Calculated properties

- ZnAlPS, film with its surfaces parallel to the (11-20) planes, about 13 Å thick (on the ordered crystal's own axes), with As for the outermost P: PBEsol E_vac − E_VBM 5.77 eV
- CrS2 [R3m], sheet, 1 layer: r2SCAN+D3(BJ) E_vac − E_VBM 6.05 eV
- pyrite-type GeN2 [#205], (001)-oriented surface, 11.7 Å film: HISS E_vac − E_VBM 5.85 eV
- UO2F2, Se replacing F (SeF) in a sheet, 1 in 14: BEEF-vdW (remark: doubtful: the result may have an error that comes from the set-up or the analysis) E_vac − E_VBM 8.20 eV
- PbF3, film with its surfaces parallel to the (001) planes, about 9 Å thick, with Br for the outermost F: r2SCAN E_vac − E_VBM 7.75 eV
- monoclinic ordered Mg0.25Zn0.75S [#8], (010)-oriented surface, 3.8 Å film: SG4 E_vac − E_VBM 6.28 eV
- monoclinic Rb2Te5 [#12], (110)-oriented surface, 6.7 Å film: rMS-RPBEl E_vac − E_VBM 3.70 eV
- tetragonal ordered Zr0.5Ti0.5O2 [#109], (110)-oriented surface, 9.4 Å film: BLYP E_vac − E_VBM 7.25 eV
- tetragonal NdSF [#129], (100)-oriented surface, 9.7 Å film: PBEsol E_vac − E_VBM 5.02 eV
- alpha-YSF [#129], (100)-oriented surface, 9.3 Å film: PBEsol E_vac − E_VBM 5.49 eV
- hashemite (BaCrO4), (100)-oriented surface, 9.0 Å film: rMS-RPBEl E_vac − E_VBM 5.53 eV
- trigonal Ga2BP3 [#156], (11-20)-oriented surface, 5.4 Å film: HSE06 E_vac − E_VBM 5.58 eV
- Hf2SnSe6 [C2/m], sheet, 2 layers: HSE06+D3 E_vac − E_VBM 6.34 eV
- monoclinic SnGe4Si [#8], (010)-oriented surface, 4.1 Å film, hydrogen-capped: GAM E_vac − E_VBM 4.82 eV
- orthorhombic CaAg2SiSe4 [#23], (100)-oriented surface, 3.5 Å film: r2SCAN+D3(BJ) E_vac − E_VBM 5.96 eV
- monoclinic RuSe2 [#12], ultrathin sheet, 3 layers: rMS-RPBEl E_vac − E_VBM 4.84 eV